First-principles data

| compound | system | functional | remark | result |
|---|---|---|---|---|
| 2-atom Ru cluster on α-cristobalite SiO2(101) at 4.9 F nm⁻² | lowest heaped or upright form | r2SCAN+rVV10 | - | shortest intracluster Ru–Ru distance 2.10 angstrom; minimum distance to surface O atoms 2.60 angstrom; net Bader charge of the cluster 0.11 e; cluster net spin magnetic moment from Hirshfeld analysis 4.0 Bohr magnetons; adhesion energy of the cluster to the support, without cluster relaxation energy (positive = attractive) 0.47 eV |
| a 2-atom Ru cluster on Si(100)-(2×1), with one NH2 and one H on each dimer, and every NH2 on the same side of the row | lowest form found, including any reaction with the surface | r2SCAN+rVV10 | an atom lies within the surface; it reacts with the surface, and a lower structure may well be missing | shortest intracluster Ru–Ru distance 3.01 angstrom; minimum distance to surface Si atoms 2.18 angstrom; cluster net spin magnetic moment from Hirshfeld analysis 0.0 Bohr magnetons; adhesion energy of the cluster to the support, without cluster relaxation energy (positive = attractive) 8.83 eV |
| Ru_2 on clean Ti-terminated TiN(111) | lowest flat-lying form | PBEsol | includes a change of the slab's own moment; the slab's magnetism may be an artefact | shortest intracluster Ru–Ru distance 2.97 angstrom; minimum distance to surface Ti atoms 2.33 angstrom; net Bader charge of the cluster -1.97 e; cluster net spin magnetic moment from Hirshfeld analysis 0.0 Bohr magnetons; adhesion energy of the cluster to the support, without cluster relaxation energy (positive = attractive) 12.84 eV |